Simulation summary

Compound  Symmetry  Case  Method  Remark  Result
cubic aluminum arsenide  -  copper replacing aluminum (Cu_Al), ground-state configuration in each charge state  r2SCAN  not checked against measurements  ΔV_rel (q = -1, E_F = E_V) -3.6 Å^3; ΔV_rel (q = -1, E_F = E_C) -0.5 Å^3; biaxial strain coefficient of the defect formation energy ((001) plane, tensile positive), lowest value over all orientations, charge state -1, Fermi energy at the valence-band edge -41 meV/%; largest (most positive) strain derivative of the formation energy among defect orientations, (001) biaxial tension, charge state -1, Fermi level at the valence band maximum 48 meV/%; minimum ∂E_form/∂ε over orientations, uniaxial tension along [110] with lateral relaxation, charge state -1, Fermi level at E_v -20 meV/%; maximum strain derivative of the defect formation energy over orientations, uniaxial tension along [110], charge state -1, Fermi level at the VBM 23 meV/%
rock salt zirconium mononitride  -  titanium replacing zirconium (Ti_Zr)  PBEsol  not checked against measurements  relaxation volume -4.3 Å^3; slope of the defect formation energy versus biaxial strain in the (001) plane (tensile positive) 118 meV/%; strain coefficient of the formation energy for uniaxial stress along [100], tension positive 49 meV/%
alpha-Al2O3  R-3c  C on Al's site next to Y on Al's site, in its lowest form at each charge  r2SCAN  not checked against measurements  ΔV_rel (q = +1, E_F = E_V) 15.4 Å^3; ΔV_rel (q = +1, E_F = E_C) 23.4 Å^3; slope of defect formation energy vs. (001) biaxial tensile strain, charge state +1, Fermi level at VBM -234 meV/%; minimum ∂E_form/∂ε over orientations, uniaxial tension along [100] with lateral relaxation, charge state +1, Fermi level at E_v -119 meV/%; maximum strain derivative of the defect formation energy over orientations, uniaxial tension along [100], charge state +1, Fermi level at the VBM -45 meV/%
wurtzite GaN  P63mc  Mn on Ga's site next to Si on Ga's site, in its lowest form at each charge  r2SCAN  not checked against measurements  relaxation volume of the defect with charge 0 -1.6 Å^3; slope of the defect formation energy versus biaxial strain in the (001) plane (tensile positive) for charge state 0 41 meV/%; strain coefficient of the formation energy for uniaxial stress along [100], tension positive, charge state q = 0 14 meV/%